Simulation summary

Sr2PoO4 in No. 55 was studied in DFT-HSE06, where its calculated smallest direct gap equals 2.89 eV, its calculated Eg (with SOC) equals 1.78 eV and its calculated lowest direct bandgap including spin-orbit interaction equals 2.47 eV.